Calculations on Zn3In2Ge3N8 [#7] with DFT (r2SCAN) yield a net magnetization of 0.00 μB per atom.
With hybrid DFT (HSE06), we obtain for CsSbO2 [C2/c] a formation energy from the elements of -1.48 eV/atom.